crystal & space group & case & theory & remark & ω$_{max}$(Γ) [cm-1] \\
\hline
CdSr$_2$O$_3$ & Immm & using the Ca$_2$CdO$_3$ cell parameters & r²SCAN & without LO-TO splitting & 481 \\